DFT results

formula  symmetry  system  functional  remark  result
NbC  Fm-3m  Ag migration by the vacancy mechanism, on C's site, paired with a vacancy of C  r2SCAN  -  net Bader charge of the Ag atom in the transition state -0.57 e; m_Ag at the TS 0 μB; relaxation volume at the saddle point 18.7 Å^3; shortest Ag-C interatomic distance at the saddle point 2.16 Å; shortest Ag-Nb interatomic distance at the saddle point 2.49 Å
reactant complex of the gas-phase ligand exchange Ir(acac)(cod) + Al(CH3)3 → Ir(CH3)(cod) + Al(acac)(CH3)2  -  singlet; acac: acetylacetonate, cod: 1,5-cyclooctadiene  ωB97X-D3(BJ)  -  ΔS with respect to the free reactants at 298 K and 1 bar -180.0 J/(mol K); Hirshfeld fragment charge (first reactant) 0.33 e
Ga2O3 in the amorphous phase  -  Ga atom (bonded to 5 O; 3.57 Å from the defect) at interstitial H (charge -1; as H on metal; nearest metals Ga at 1.6 Å, Ga at 2.0 Å, Ga at 3.1 Å, Ga at 3.6 Å and Ga at 3.6 Å)  r2SCAN  such values missed their lab check; a learned potential made the glass; usually not the lowest form at this charge  gallium-71 quadrupolar coupling C_Q 9.2 MHz; quadrupolar asymmetry parameter ηQ 0.45
AlN  -  C–Li complex (C_N–Li_Al), q = 0, S = 1/2, approximate Cs symmetry  PBEsol on HSE06 geometries  this charge is never the stable one  total spin population on the Al atoms 0.16 electrons; total spin population on the C atoms 0.52 electrons; total spin population on the Li atoms 0.00 electrons; total spin population on the N atoms 0.32 electrons
bare Si0.5Ge0.5(100), with buckled dimers (p(2×2))  -  N atom (bonded to 2 C and Si, and to Si of the surface) of intact adsorbed SiMe2(NMe2)2, coverage 0.82 per nm²  HSE06 ΔSCF on r2SCAN+rVV10 geometries  its lab check passed, but had no case like this; one random arrangement of the alloy; at best metastable, as a reacted form is lower  N 1s core ionization energy (relative to the vacuum level of the surface with no adsorbate, calibrated using one experimental peak) 405.18 eV
F/Si(110) at a coverage of one F on every top-layer Si atom  -  etch step F2(g) → F (on the site's neighbour Si) + F (on the site's own Si), with the surface's Si-Si parted (the first reaction of F2 near the Si-Si back bond of (*Si)(*SiF)2SiF), 1.25 nm² surface cell  r2SCAN+rVV10  -  zero-point contribution to the activation barrier measured from the adsorbed reactant -0.03 eV; ZPE correction to the transition-state energy relative to the separated reactants -0.01 eV; ΔZPE for reactant adsorption 0.02 eV; zero-point term in the energy of reaction, referenced to the separated reactants 0.09 eV
initially bare tetragonal SrTiO3(001), SrO-ended, after replacing 7.4 O per nm² by S  -  1.21 nm² surface cell  r2SCAN+rVV10  a rebuilt layer, which a real surface needn't reach  surface-modification-induced change in vacuum level relative to the electrostatic potential at the slab center 2.94 eV
4H-SiC  -  Sc–vacancy complex (Sc_Si–V_C), 4H polytype, charge +1, on the C site with 4 Si at 1.88 to 1.90 Å and the Si site with 4 C at 1.88 to 1.89 Å, atom: Si with 3 C at 1.83 to 1.86 Å, 2.0 Å from the defect  PBEsol ΔSCF on r2SCAN geometries  such values missed their lab check; the frozen core may make Si's shifts 10 to 20% too large  Si 2p BE shift referenced to the same crystallographic site in the pristine host 0.53 eV; Si 2p core-level shift with respect to the site-averaged pristine bulk value 0.51 eV
solid Fe(1,1,1,5,5,5-hexafluoroacetylacetonate)2  -  molecular crystal, C2/c, Z = 4 (primitive cell), ordered model of the disordered structure  PBE0-D4//rev-vdW-DF2  the same calculation in rev-vdW-DF2 missed its lab check on differences between like compounds  vibrationless sublimation energy Δ_subE at 0 K 102.4 kJ/mol; molar enthalpy of sublimation at T = 298 K, taken as the electronic sublimation energy minus 2RT 97.5 kJ/mol; D4 term of the sublimation energy excluding zero-point and thermal effects 112.8 kJ/mol
ordered Hf0.5Zr0.5O2  No. 7  C on the O site, 1Hf+2Zr-coordinated O site (mean 2.11 Å), net spin polarization 0 μB in the 0 charge state and 1 μB in the -1 charge state, -1 state taken in its metastable configuration  DD-r2SCAN  one charge is never the lowest (negative U); a lower electronic state was found; such values missed their lab check  E_abs for electron photoemission to the conduction band from q = -1 (vertical) 4.40 eV
the gas-phase dissociative ionization e⁻ + PdCl2(cod) → PdCl2⁺ + cod + 2 e⁻  -  cod: 1,5-cyclooctadiene  ωB97M-V//ωB97X-D3(BJ)  not checked against measurements  0 K thermochemical threshold energy 13.27 eV
sapphire (Al2O3)  -  Li on the Al site, charge -1, spin 1/2, about C1 symmetry, nucleus: O with 3 Al at 1.87 to 2.01 Å, with the most spin  HSE06  -  p-projected spin magnetization within the atom's PAW sphere 0.635 electrons
α-Ga2O3 (R-3c) doped with Al on 6.25% of the Ga sites (2.6×10²¹ cm⁻³)  -  neutral dopants arranged periodically, fixed undoped r2SCAN cell, without spin-orbit interaction  LAK on r2SCAN geometries  not checked against measurements  scattering potential of the dopant for conduction electrons (product of cell volume and r.m.s. matrix element, wave vector change 0.86 Å⁻¹, 1.91 eV from the band edge) 26 eV Å³
amorphous SiO2 bearing 2.1 trimethylsiloxy groups and 2.1 OH groups per nm²  -  etch step (*O)3Si(OSi(CH3)3) + HF(g) → (*O)2SiF(OSi(CH3)3) + *OH (HF breaking the Si-O back bond), at the silicon atom originally bound to oxygen at 1.59, 1.61, 1.65 and 1.65 Å, with the 1.65 Å bond being cleaved, 1.45 nm² slab model  r2SCAN+rVV10  one patch of a glass that a learned potential made; one site of one small amorphous model; charges from the smooth valence density  Bader charge of the reacting O atom at the transition state -1.56 e; Bader charge of the reacting Si atom at the transition state 3.24 e; Bader charge of the reacting F atom at the transition state -0.82 e; Bader charge of the reacting H atom at the transition state 0.70 e
initially clean Rh(100) after adsorption of 10.5 I atoms per nm²  -  1.15 nm² surface cell  r2SCAN+rVV10  a rebuilt layer, which a real surface needn't reach; its electronic state is in doubt; r2SCAN+rVV10's magnetism here may be an artefact  total number of ruptured back bonds in the cell 8
an O vacancy near the interface of amorphous SiO2 on monolayer MoS2  -  2.5 Å into the amorphous SiO2 from interface 1, total charge 0, reaction: Si-Si + HCl → Si-Cl + H-Si  r2SCAN+rVV10  one path at one site in one model; only H's modes are counted; not checked against measurements  ΔE_ZPE‡ (forward, H) -0.081 eV; ZPE correction to the forward barrier (D) -0.058 eV; zero-point contribution to the barrier of the back reaction with hydrogen -0.102 eV; ZPVE correction to the reverse reaction barrier with D -0.072 eV; ZPE correction to the reaction energy (H) 0.021 eV; zero-point energy contribution to ΔE of reaction, with deuterium 0.015 eV
NiSi  Pnma  free-standing 3 nm thick (010) film, 18 atomic layers, with 3.5 N atoms/nm² adsorbed in an ordered layer on the top face, 300 K, current along [100]  RPBE on rescaled r2SCAN geometries  not checked against measurements  ballistic conductance divided by width (Gb/W) 19.6 G₀/nm; ballistic Landauer conductance per cross-sectional area G/A 0.499 ×10¹⁵ S/m²; ballistic conductance per area normalized to the bulk value 0.782; CRTA conductivity divided by the bulk value at identical τ 0.612; ballistic conductance relative to the clean film along the same crystal direction 0.901
amorphous In-Ga-Zn oxide (In:Ga:Zn = 1:4:1)  -  In atom (bonded to 5 O; 3.99 Å from the defect) at an O vacancy (charge +2; the missing O was bonded to 3 Ga; nearest metals Ga at 2.4 Å, Ga at 2.8 Å, Ga at 2.9 Å, Ga at 3.2 Å and Ga at 3.3 Å)  HSE06 on r2SCAN geometries  such values missed their lab check, which had only other elements; a learned potential made the glass; includes a lasting rearrangement of the glass  C_Q(¹¹⁵In) 112 MHz
monoclinic HfO2(001) hydroxylated to 7.6 bridged OH groups/nm²  -  surface Hf atom (bonded to 7 O; 1.4 Å below the adsorbate-free surface's top heavy atom) beside reacted XeF2 (split into Xe (with no bond to the surface) and 2 × F (on Hf)), adsorbate coverage of 0.95 per nm²  PBEsol ΔSCF on r2SCAN+rVV10 geometries  its lab check passed, but had no case like this; its calibration, in a metal, may not carry over; other products may be lower; less sure for a transition metal in a compound  Hf 4f7/2 core ionization energy (relative to the vacuum level of the surface with no adsorbate, calibrated using one experimental peak) 20.77 eV
amorphous 1:3:6 indium-gallium-zinc oxide  -  O atom (bonded to 1 Ga and 2 Zn; 3.22 Å from the defect) at an O vacancy (charge 0; the missing O was bonded to 1 Ga and 3 Zn; nearest metals Ga at 1.6 Å, Zn at 1.6 Å, Zn at 2.1 Å, Zn at 2.4 Å and Ga at 3.4 Å)  r2SCAN  such values missed their lab check; a learned potential made the glass  ¹⁷O quadrupole coupling constant (C_Q) 4.88 MHz; quadrupolar asymmetry parameter ηQ 0.29
substitutional Zn on an Hf site near the amorphous HfO2/amorphous InGa3Zn2O8 interface  -  5.6 Å from interface 2 in a-HfO2, coordinated by 7 O  HSE06  one site in one model; the glass itself may hold the carrier; includes a wider rearrangement of the stack; involves a charge at which the stack's own anions bond to each other; not converged with the cell's size; this method missed its lab check  defect level (+2/0) above EV of a-InGa3Zn2O8 0.91 eV; (+2/0) charge transition level below the CBM of amorphous InGa3Zn2O8 1.95 eV; defect level (+2/0) above EV of a-HfO2 0.80 eV; (+2/0) charge transition level below the CBM of amorphous HfO2 4.75 eV
non-crystalline In-Zn oxide of metal composition In:Zn = 1:2  -  O atom (bonded to 1 In and 3 Zn; 2.64 Å from the defect) at an O vacancy holding one H (charge -1; as H on metal; the missing O was bonded to 4 Zn; nearest metals Zn at 1.7 Å, Zn at 1.8 Å, Zn at 2.3 Å, Zn at 3.2 Å and Zn at 3.4 Å)  r2SCAN  such values missed their lab check; a learned potential made the glass; it may ionize in a larger cell; metals trap two of the electrons, and in HSE06 such forms are almost never as stable as charge +1; includes a lasting rearrangement of the glass  ¹⁷O quadrupole coupling constant (C_Q) 3.93 MHz; quadrupolar asymmetry parameter ηQ 0.85
the reaction acac* + H2O* → Hacac* + OH* on Ir(100)  -  Hacac: acetylacetone (enol), acac: acetylacetonate  rev-vdW-DF2  this method missed its lab check  barrier height from the separately adsorbed reactants 0.58 eV
oxygen vacancy with an added chlorine atom near the interface of amorphous HfO2 deposited on monolayer WS2  -  a-HfO2 side of interface 1, d = 1.1 Å  r2SCAN+rVV10  one site in one model; shallow levels aren't counted  lowest-energy charge state throughout the monolayer WS2 gap 1 e
SiO2/Si3N4 stack  -  N atom (bonded to 3 Si at 1.68 to 1.75 Å; 2.7 Å from the defect's centre; 1.4 Å into the amorphous Si3N4 from the interface) at an N dangling bond (backed by two Si) with Se in place of the N (charge -2; 3.7 Å into the amorphous Si3N4 from the interface) in a stack  PBEsol ΔSCF on HSE06 geometries  atoms' shifts narrowly missed their lab check; one small model of the interface; atoms move off their sites  N 1s CLS vs. the same atom with the defect absent -2.66 eV; N 1s core-level shift in the initial-state approximation, with respect to the same atom in the absence of the defect -2.56 eV; final-state component of the N 1s CLS vs. the same atom in the defect-free cell -0.10 eV
Ti(CH3)Cl3 adsorbed on the CH3-precovered Al-terminated Al3Ti(110) surface (7.1 CH3/nm²)  -  surface cell area 1.4 nm²  optB88-vdW//rev-vdW-DF2  the same calculation in rev-vdW-DF2 missed its lab check on clean surfaces; an adsorbed state may be short-lived; the layer has a lower arrangement that the search missed; the search may have missed a lower arrangement of the layer; the layer is metastable; it binds differently on the clean surface  E_ads − E_ads(clean surface), positive if weaker 1.75 eV
non-crystalline In-Zn oxide of metal composition In:Zn = 2:1  -  O atom (bonded to 3 In at 2.03 to 2.13 Å), defect-free, melt-quenched sample 6  HSE06 on r2SCAN geometries  such values missed their lab check; a learned potential made the glass  ¹⁷O quadrupole coupling constant (C_Q) 5.17 MHz
a free-standing (001) film of 6 cation layers cut from monoclinic (P21/c) Hf0.5Zr0.5O2  -  Hf and Zr in alternate planes, 2×1 cell, bare, doped with 1 Ta for Hf and 1 N for O per 53 Å² cell, dopants in the second cation layer at the face with the lower vacuum level before doping  r2SCAN on r2SCAN+rVV10 geometries  not checked against measurements  E_sol (monoclinic TaON consumed, monoclinic HfO2 released) 0.407 eV per Ta; ΔE_vac(doped) − ΔE_vac(undoped), both taken as the originally higher-E_vac face minus the originally lower one 0.21 eV
amorphous 2:1:1 indium-gallium-zinc oxide  -  O atom (bonded to 2 In and 1 Ga; 3.34 Å from the defect) at an O vacancy (charge +2; the missing O was bonded to 1 In and 2 Ga; nearest metals Ga at 1.7 Å, Ga at 2.2 Å, In at 2.3 Å, Zn at 3.1 Å and In at 3.3 Å)  r2SCAN  not checked against measurements; a learned potential made the glass; includes a lasting rearrangement of the glass; without the cell's charged background, about 0.2 eV higher per unit of positive charge; with the core hole its sign may differ  initial-state O 1s core-level shift (CLS) from the mean O binding energy in the defect-free film -0.22 eV; initial-state contribution to the O 1s binding energy shift, referenced to the same atom with no defect present 0.05 eV
α-quartz GeO2  P3121  Al on Ge's site, net spin 1 μB at charge 0 and 0 μB at charge -1  HSE06  the carrier moves to other atoms on the way, and a lower barrier may exist; such barriers missed their lab check, and real ones can be far lower  ΔEb for hole capture, q = -1 (classical, from potential energy curves along the configuration coordinate) 0.29 eV; hole capture barrier from Marcus theory (initial charge state -1) 0.04 eV
gas-phase dissociation V(NtBu)Br3⁻ → VBr3 + NtBu⁻  -  -  ωB97M-V//ωB97X-D3(BJ)  not checked against measurements; the double hybrid and the other functionals disagree  0 K dissociation energy 6.46 eV
the gas-phase ligand exchange W(CH3)6 + Si2H6 → WH(CH3)5 + CH3SiH2SiH3  -  -  ωB97X-D3(BJ)  -  length of the reacting W–C bond in the first reactant 2.13 Å; MBO of the reacting W–C bond in reactant 1 1.09; q_Hirshfeld(W) in the first reactant 0.64 e; reacting Si-H bond distance in reactant 2 1.49 Å; Mayer bond order of the reacting Si-H bond in the second reactant 0.95; Hirshfeld atomic charge of Si at the reaction center in reactant 2 0.2 e